## molybdenite (MoS2) in P6_3/mmc, hexagonal, W_Mo center, 2H polytype, at the measured lattice, charge 0, atom: Mo with 6 S at 2.40 to 2.41 Å, 3.2 Å from the defect
r2SCAN ΔSCF results
remark: such values missed their lab check, which had only other elements
core-level Mo 3d binding-energy shift (relative to the perfect crystal): -0.01 eV
initial-state part of the Mo 3d shift (relative to the perfect crystal): -0.01 eV
final-state (screening) part of the Mo 3d shift (relative to the perfect crystal): 0.00 eV